DFT results

monoclinic SnPtS4 (P2/m), two-dimensional structure, 1 ML by PET-OMAD-S+D3(BJ) (machine-learned potential) -> cleaving energy 0.65 J m-2
orthorhombic Sc2InN3(001) (Immm), 14.4 Å thick layer by DFT (PBEsol) -> electron affinity χ 3.42 eV